DFT results

r2SCAN+rVV10 run on TaO2(100) (P42/mnm)/Ga2O3(0001) (R-3c) interface finished: shortest distance across = 1.95 Å, interface dipole = 0.880 eV
r2SCAN+rVV10 run on HoS(100) (Fm-3m)/Cu(111) (Fm-3m) interface, lattice match 4 finished: work of separation = 1.92 J/m², shortest distance across = 2.63 Å, contact potential = -2.52 eV
r2SCAN+rVV10 with HSE06 band edges run on CdS(111)A (F-43m)/RbLaS2(0001) (R-3m) heterointerface, lattice match 2 finished: valence offset (film less substrate) = 0.407 eV, conduction offset (film less substrate) = -0.911 eV
r2SCAN+rVV10 run on F-43m SiGe(110) on Fm-3m AgCl(110) finished: work of separation = 1.54 J/m², shortest distance across = 2.17 Å, interface dipole = -0.374 eV